Calculated properties

orthorhombic Ti4Ru3Al (space group Pmmm, orthorhombic); DFT-r2SCAN; elastic stiffness C11 353 GPa; elastic stiffness C12 128 GPa; elastic stiffness C13 124 GPa; elastic stiffness C22 326 GPa; elastic stiffness C23 126 GPa; elastic stiffness C33 351 GPa
monoclinic FePd8Cu2 (space group C2/m, monoclinic); DFT-r2SCAN; elastic stiffness C46 2.5 GPa
triclinic (C4H10O2N)Cl·H2O (space group P1, triclinic); r²SCAN+rVV10; elastic stiffness C24 -2.5 GPa; elastic stiffness C25 0.6 GPa; elastic stiffness C26 0.2 GPa; elastic stiffness C34 -0.8 GPa; elastic stiffness C35 0.2 GPa; elastic stiffness C36 -3.5 GPa
orthorhombic Ba3Pt4As4 (space group Immm, orthorhombic); DFT-r2SCAN; elastic stiffness C44 41.3 GPa; elastic stiffness C55 26.7 GPa; elastic stiffness C66 29.9 GPa
orthorhombic HfZr3 (space group Pmm2, orthorhombic); DFT-r2SCAN; elastic stiffness C44 40.3 GPa; elastic stiffness C55 48.9 GPa; elastic stiffness C66 40.7 GPa
monoclinic K2(HCO3)F·H2O (space group P21/m, monoclinic); DFT-r2SCAN; elastic stiffness C46 1.5 GPa
monoclinic Zr2CoSn2 (space group C2/m, monoclinic); DFT-r2SCAN; elastic stiffness C11 214 GPa; elastic stiffness C12 70.6 GPa; elastic stiffness C13 54.8 GPa; elastic stiffness C22 169 GPa; elastic stiffness C23 105 GPa; elastic stiffness C33 179 GPa
rhombohedral magnesium sulfite (MgSO3) (space group R-3, rhombohedral); DFT-r2SCAN; elastic stiffness C15 2.0 GPa